Computed values

transition-state theory on HSE06-D3(BJ)//r²SCAN+rVV10 run on amorphous SiO2 with 4.1 OH/nm², reaction O-H* + MoCl5 → O-MoCl4* + HCl at a full inhibitor layer of pinacolborane (bound by HBpin + H* → BC6H12O2* + H2; 2.8 per nm²), less one molecule per cell,, 1.45 nm² surface unit cell, gas-phase pressure of 10 Pa (remark: not checked against measurements; one patch of a glass that a learned potential made; the slab has a lower form; with estimated vibrations) finished: Arrhenius activation energy of the reaction from the adsorbed state (400 °C) = 1.05 eV, log10 of the rate constant of the reaction from the adsorbed state in s⁻¹ (400 °C) = 4.2, log10 of the reverse rate constant in s⁻¹ (400 °C) = 7.9, Arrhenius activation energy of desorption of the gaseous product (400 °C) = 0.25 eV, log10 of the rate constant of desorption of the gaseous product in s⁻¹ (400 °C) = 12.5, log10 of the reaction probability per collision (400 °C) = -6.7